Calculated properties

Calculations on As on Ga's site next to a vacancy of Ga in zinc-blende GaAs [F-43m] (in its lowest form at each charge) with DFT-r2SCAN yield a lowest principal value of the elastic dipole (positive if it expands the crystal) (charge 0) of -9.9 eV, a middle principal value of the elastic dipole (positive if it expands the crystal) (charge 0) of -4.4 eV and a highest principal value of the elastic dipole (positive if it expands the crystal) (charge 0) of -2.9 eV. Calculations on RhF6 + SiH3 → RhF5 + SiH3F (abstraction, gas phase) with PBE0-D3(BJ)//ωB97X-D3(BJ) (remark: the same calculation in ωB97M-V missed its lab check on transition metals' reaction enthalpies) yield a reaction enthalpy at 298 K of -421.8 kJ/mol. Calculations on Pca2₁ ZrO2 with 9.38% Ti on the cation sites (0 GPa, one Zr29Ti3O64 quasirandom supercell, spatially uniform +P to −P switching, cross-plane oxygen motion through Pbcm) with DFT-r2SCAN (remark: the same calculation in r2SCAN+rVV10 missed its lab check; real films switch at far lower fields) yield an intrinsic coercive field from the path's steepest slope (forward) of 12.6 MV/cm and an intrinsic coercive field from the path's steepest slope (backward) of 12.8 MV/cm. With HSE06 on r²SCAN geometries, we obtain for an O atom (bonded to 2 In and 1 Ga; 3.01 Å from the defect) at an O vacancy (charge +2; the missing O was bonded to 3 In and 1 Ga; nearest metals In at 2.4 Å, In at 2.4 Å, In at 2.7 Å, Ga at 3.0 Å and Ga at 3.5 Å) in amorphous In-Ga-O with In:Ga = 3:1 (remark: such values missed their lab check; a learned potential made the glass; includes a lasting rearrangement of the glass) a quadrupole coupling C_Q of ¹⁷O of 5.48 MHz. Calculations on the gas-phase reaction Al(C2H5)2Br → AlH(C2H5)Br + C2H4 with r²SCAN-D4//PBE0-D3(BJ) (remark: the same calculation in ωB97M-V missed its lab check on main-group barriers; the saddle lies below the separated products) yield an activation enthalpy at 298 K (one step) of 120.5 kJ/mol. Calculations on the gas-phase ligand exchange BCl3 + Al(N(CH3)2)3 → BCl2N(CH3)2 + Al(N(CH3)2)2Cl with transition-state theory with Eckart tunneling on PBE0-D3(BJ)//ωB97X-D3(BJ) (remark: not checked against measurements; in ωB97M-V at 300 °C it's limited by collisions, so only an upper bound; overstated, as the saddle lies below the reactants; the pair may be trapped as a complex) yield a log10 of the rate constant in cm³ molecule⁻¹ s⁻¹ (100 °C, high-pressure limit) of -9.6, a log10 of the rate constant in cm³ molecule⁻¹ s⁻¹ (200 °C, high-pressure limit) of -9.5, a log10 of the rate constant in cm³ molecule⁻¹ s⁻¹ (300 °C, high-pressure limit) of -9.5 and a log10 of the rate constant in cm³ molecule⁻¹ s⁻¹ (400 °C, high-pressure limit) of -9.4. With a collision-limit estimate on PBE0-D3(BJ), we obtain for the gas-phase reaction [Zr(NHMe)4]2 → 2 Zr(NHMe)4 (remark: not checked against measurements) a log10 of an upper bound on the high-pressure rate constant in s⁻¹ (200 °C) of 6.3, a log10 of an upper bound on the high-pressure rate constant in s⁻¹ (300 °C) of 9.0 and a log10 of an upper bound on the high-pressure rate constant in s⁻¹ (400 °C) of 10.9. With rev-vdW-DF2, we obtain for the reaction Ru(Me-amd)* → Ru* + Me-amd* on Ru(0001) (Me-amd: N,N'-dimethylacetamidinate) a Ru-N distance in the transition state (breaking bond) of 2.30 Å, a magnitude of the transition state's imaginary frequency (rigid slab) of 20 cm-1, a net Bader charge on the adsorbate in the transition state of -0.30 e and a zero-point correction to the forward barrier of -0.01 eV. Calculations on the gas-phase reaction RuO4 + Si(OH)(OSiH3)3 → RuO3(OSi(OSiH3)3)(OH) (second reactant: a molecular model of a lone silanol; surface modeled: silica) with ωB97X-D3(BJ) (remark: a species has a lower, rearranged form) yield a reaction entropy at 298 K and 1 bar of -187.0 J/(mol K) and a zero-point contribution to the reaction enthalpy of 8.1 kJ/mol. Calculations on the gas-phase reaction MgCp(OEt) → MgCp + OEt with ωB97M(2)//PBE0-D3(BJ) (remark: not checked against measurements) yield a bond dissociation enthalpy at 298 K of 383.8 kJ/mol. With DFT-r2SCAN, we obtain for an O atom (bonded to 3 In and 1 Zn; 3.41 Å from the defect) at an O vacancy (charge +2; the missing O was bonded to 2 In, 1 Ga and 1 Zn; nearest metals Zn at 2.0 Å, In at 2.3 Å, In at 2.4 Å, Ga at 2.5 Å and Ga at 2.7 Å) in amorphous indium gallium zinc oxide with an atomic ratio of In:Ga:Zn = 4:2:3 (remark: such values missed their lab check; a learned potential made the glass) a quadrupole coupling C_Q of ¹⁷O of 4.06 MHz and a field-gradient asymmetry η of 0.65. With scalar-relativistic r²SCAN, we obtain for a two-atom system of uncharged P and Hg in free space (most stable electronic state found within the spin-unrestricted approach) a net number of unpaired spins (1.2 Å apart) of 1, a net number of unpaired spins (1.3 Å apart) of 1, a net number of unpaired spins (1.4 Å apart) of 1, a net number of unpaired spins (1.5 Å apart) of 1, a net number of unpaired spins (1.6 Å apart) of 1 and a net number of unpaired spins (1.8 Å apart) of 1. Calculations on a Zn atom (bonded to 4 O and 1 H; to 4 O without the defect; 1.73 Å from the defect) at interstitial H (charge -1; as H on metal; nearest metals Zn at 1.6 Å, Zn at 1.7 Å, Zn at 2.9 Å, Ga at 3.2 Å and In at 3.5 Å) in amorphous indium gallium zinc oxide with an atomic ratio of In:Ga:Zn = 1:1:4 with LAK on r²SCAN geometries (remark: such values missed their lab check; a learned potential made the glass; usually not the lowest form at this charge; includes a lasting rearrangement of the glass) yield a quadrupole coupling C_Q of ⁶⁷Zn of 11.3 MHz. With r²SCAN+rVV10, we obtain for tetragonal (P42/nmc) Hf0.5Zr0.5O2 with Si on 6.25% of the cation sites (clamped to the polar phase's (001) plane at -3% biaxial strain, in its own lowest orientation, one quasi-random Hf15Zr15Si2O64 cell) (remark: the tetragonal cell is distorted, and is tetragonal only on average) a mean Bader charge of Si of 3.32 e, a mean Bader charge of Hf of 2.72 e, a mean Bader charge of Zr of 2.69 e and a mean Bader charge of O of -1.37 e. With transition-state theory on r²SCAN+rVV10, we obtain for the reaction Na-O + H2O → Na-OH + H-O of one molecule with one Na-O bond in amorphous-phase Na2Si2O5 (one representative site: d(Na–O) = 2.2 Å, attacked Na neighbors 6 O, leaving O neighbors 1 Si + 3 Na, ∠Na–O–X = 93°, 103°, 124° from this bond) (remark: not checked against measurements; a learned potential made the glass; other bonds change too; may be several orders of magnitude too high; the search is unsure in glasses with a metal; includes the molecule's move from another atom, where it may react more easily; the attacked bond doesn't fully break; no tunnelling or back reaction) a log10 of the rate constant in s⁻¹ (once the molecule is beside the bond, 25 °C) of -6.8. Calculations on a near-interface Ge dangling bond with three Ge–Si back bonds in the SiO2/unstrained Si0.75Ge0.25(001) system (0.5 Å into the Si0.75Ge0.25 from interface 2, total charge +1, reaction: Ge-H + H on an anion → bare Ge + H2) with DFT-r2SCAN (remark: one path at one site in one model; the same calculation in HSE06 missed its lab check) yield a forward barrier of 0.33 eV, a reverse barrier of 0.24 eV and a reaction energy (final less initial state) of 0.09 eV. With DFT-HSE06, we obtain for the F_i defect in cubic indium(III) arsenide [F-43m, No. 216] (remark: a lower state may be missing; spin-orbit coupling matters here, and is left out; a charge may not be stable; this method missed its lab check) a transition level above valence band (+1/-1) of 0.04 eV and a transition level below conduction band (+1/-1) of 0.39 eV. Calculations on aqueous acid attack by H3O⁺ on cluster-modeled SiCN (Si(CH3)3-NHSiH3) with hydrolytic Si-N bond rupture (1 M etchant, 3 more waters treated explicitly, associative channel) with PBE0-D3(BJ)/SMD//B3LYP-D4 (remark: this method missed its lab check; in ωB97M-V/SMD it lies below a neighboring minimum, so is no barrier from that side) yield a Gibbs energy of the second transition state relative to the separated reactants (Si-N breaks, 25 °C) of 32.5 kJ/mol. Calculations on gaseous Ge(SH)4 (name: tetrakis(sulfanyl)germane) with CCSD(T)//ωB97X-D3(BJ) (remark: not checked against measurements) yield a vertical ionization energy of 9.57 eV, an adiabatic ionization energy of 9.11 eV, an adiabatic electron affinity of 0.99 eV and an anion vertical detachment energy of 2.44 eV. Calculations on one HCl molecule in amorphous sp²-bonded BN (at one cell's lowest site, centred 2.63 Å from the nearest atom of the undisturbed glass, closest contact H to N 1.47 Å) with r²SCAN on r²SCAN+rVV10 geometries (remark: not checked against measurements; the glass is a bond-switching model; for the intact gas, which may also react with the glass) yield a solution energy (from the free gas, negative if bound) of 0.20 eV. Calculations on the reaction O-H* + HfCp(NMe2)3 → O-Hf(C5H5)(NMe2)2* + HNMe2 (HfCp(NMe2)3 = (cyclopentadienyl)tris(dimethylamido)hafnium) at a full inhibitor layer of iodoethane (bound by EtI → C2H5* + I*; 1.7 per nm²), less one molecule per cell, on amorphous HfO2 with 6.7 OH per nm² (1.19 nm² cell) with ωB97M-V//r²SCAN+rVV10 (remark: not checked against measurements; one patch of a glass that a learned potential made) yield a transition-state energy (relative to the separated reactants) of -0.88 eV, an activation barrier (from the adsorbed state) of 0.65 eV, a shift of the transition-state energy by the inhibitor (inhibited less uninhibited surface, each at its best site) of 0.93 eV, a reaction energy (from the separated reactants to the adsorbed products) of -1.60 eV and a reaction energy (from the separated reactants to the separated products) of -1.11 eV. With TASK, we obtain for extra O atom at an interstitial site near the amorphous HfO2/amorphous InGaZn4O7 interface (charge-dependent bonding (+2: 2 Hf + 1 O, -2: 4 Hf), 1.9 Å within a-HfO2 from interface 1) (remark: one site in one model; a metastable level in HSE06; the same calculation in HSE06 missed its lab check) a transition level above valence band of amorphous InGaZn4O7 (0/-1) of 1.25 eV. Calculations on AlCl2I on Al-terminated gamma-TiAl(110) with detailed balance with unit sticking on rev-vdW-DF2 (remark: this method missed its lab check on binding energies; some starts fell apart, so it may be short-lived) yield a log10 of the desorption rate constant in s⁻¹ (200 °C) of -4.4, a log10 of the desorption rate constant in s⁻¹ (300 °C) of -0.7 and a log10 of the desorption rate constant in s⁻¹ (400 °C) of 1.9. Calculations on the first intermediate of Ge–O bond scission in Ge(OGeH3)(OH)2-OGeH3 (GeO2 cluster model) by HF in water (3 further explicit waters, etchant at 1 mol/L, associative path; at this point: adduct) with ωB97M-V/SMD//B3LYP-D4 yield a Ge-O Wiberg bond order (bond to the leaving group) of 0.56, an intrinsic atomic orbital charge on the central Ge of 1.74 e, an intrinsic atomic orbital charge on the leaving O of -0.89 e and a Ge-F Wiberg bond order (new bond) of 0.45.